DFT results

Crystal; Case; Method; Remark; ΔE_seg from the slab center, negative if favorable [eV per Sc]
isolated (0001)-oriented La₂O₃ film with 6 cation layers, taken from the hexagonal P-3m1 structure; bare (2×2) cell, 1 Sc_La per 53 Å², dopants in the outermost cation layer, indexed on a 3.9 × 3.9 × 6.1 Å cell; r²SCAN+rVV10; "this method missed its lab check; includes a lasting rearrangement of the host"; 0.318